Si-decorated Σ5 (310)[001] symmetric tilt grain boundary in bcc W, interstitial solute, areal density 6.3 nm⁻² / r²SCAN (remark: the solute changed the boundary's structure) / nearest-neighbour Si–W spacing (minimum): 2.47 Å / Bader-analysis charge state of the silicon solute (negative = electrons gained): -0.58 e / expansion normal to the boundary relative to the clean boundary: 0.50 Å